When a two-dimensional crystal of CdPb5O6 (in-plane uniaxial ε = +1%, ⊥ shortest lattice translation, other dimensions kept constant) is calculated with revPBE, the CBM depth below vacuum is 1.80 eV.
We ran rev-vdW-DF2 on a two-dimensional crystal of GeS (using the GeSe cell parameters) and found that its CBM depth below vacuum is 3.71 eV.
When a two-dimensional crystal of BiTeCl (uniaxial ε = +0.8% along the shortest lattice translation) is calculated with PBE+D3 (remark: doubtful), the CBM depth below vacuum is 4.18 eV.
We ran LDA on a two-dimensional crystal of ordered GeS0.5Se0.5 (in-plane uniaxial ε = +2%, ⊥ shortest lattice translation, other dimensions kept constant) and found that its CBM depth below vacuum is 3.59 eV.